r2SCAN predicts that neutral V_Ga (next to 2 As and 2 Sb) in Ga2Al6As5Sb3 (Cm) (32 atoms per supercell, pure elements as reference) (remark: doubtful) has a formation energy of 2.94 eV. PBEsol gives neutral Li_Si in Li2SiO3 (dilithium metasilicate) (Cmc2_1) (36 atoms per supercell, pure elements as reference) a formation energy of 10.18 eV. r2SCAN gives a neutral Cu vacancy (site 1 of 5) in LaCu10In (Pmmm) (24-atom cell, from the pure elements) a formation energy of 0.69 eV. PBEsol predicts that a neutral Sn-on-C antisite in Ti3SnC (Cmcm) (30-atom cell, from the pure elements) has a formation energy of 6.38 eV. r2SCAN gives a neutral Zn vacancy (site 5 of 5) in CdZn5Te6 (P3m1) (36-atom cell, from the pure elements) (remark: doubtful) a formation energy of 2.62 eV. PBEsol gives neutral Ge_Ga in calcium rhodium gallium germanide Ca3RhGa3Ge2 (P-62m) (27 atoms per supercell, pure elements as reference) a formation energy of -0.07 eV. r2SCAN gives neutral Ta_W (14-fold site) in intermetallic HfTa5W6 (C2/m) (24 atoms per supercell, pure elements as reference) a formation energy of 0.19 eV. r2SCAN predicts that neutral v_V (7-fold site) in vanadium selenide V2Se3 (C2/m) (supercell size: 30 atoms, chemical potential limit: V-rich) (remark: doubtful: it includes the strain energy of another functional's geometry) has a formation energy of 2.31 eV.